PbSnO2 [No. 119], isolated sheet, 1 layer | r2SCAN+rVV10 | cleavage energy E_cl: 0.5 J/m2
ordered Hf0.5Zr0.5SnS4 [No. 6], isolated sheet, 1 layer | PET-OMAD-S+D3(BJ) (machine-learned potential) | cleavage energy E_cl: 0.6 J/m2
berndtite (stannic sulfide) [No. 164], isolated sheet, 3 layers | PBE+D3(BJ) | cleavage energy E_cl: 0.3 J/m2
alpha-divanadium pentoxide [No. 59], isolated sheet, 1 layer | PET-OMat-S+D3(BJ) (machine-learned potential) | cleavage energy E_cl: 0.4 J/m2
3R-tungsten(IV) sulfide [No. 160], isolated sheet, 3 layers | rev-vdW-DF2 | cleavage energy E_cl: 0.4 J/m2
WSTe [No. 164], isolated sheet, 3 layers | PBE+D3(BJ) | cleavage energy E_cl: 0.6 J/m2
Na2H6SnO6 [No. 148], isolated sheet, 2 layers | PET-OMat-S+D3(BJ) (machine-learned potential) | cleavage energy E_cl: 0.6 J/m2
orthorhombic plumbous oxide, isolated sheet, 1 layer | MACE-MPA-0+D3(BJ) (machine-learned potential) | cleavage energy E_cl: 0.4 J/m2